First-principles data

Task: estimate the r2SCAN result for interstitial Ne in Ti3B4 in Immm.
Answer: binding energy of a single interstitial Ne atom -7.09 eV, relaxation volume Ω_rel of an interstitial neon atom 12.1 Å^3 and net cell magnetic moment change ΔM for one added Ne atom 0.00 μ_B

Task: estimate the r2SCAN result for the Ne_i defect in AlB2-type titanium diboride in P6/mmm, No. 191.
Answer: binding energy of a single interstitial Ne atom -10.67 eV, relaxation volume Ω_rel of an interstitial neon atom 15.2 Å^3 and net cell magnetic moment change ΔM for one added Ne atom 0.00 μ_B